With GGA-PBEsol, we obtain for hexagonal Al3Co2Sm (P6/mmm) (biaxially strained by +0.5% in the (0001) plane) (remark: doubtful: the reference from which the result counts may be unsound) a strain energy of -1.164 meV/atom.

With PET-MAD-S 1.6+D3(BJ) (machine-learned potential), we obtain for monoclinic InSe (C2/m) (remark: doubtful: it relaxed to a cell whose proportions differ from the given one's by over 8%) a lowest optical phonon frequency at Γ (imaginary shown as negative) of 57.83 1/cm.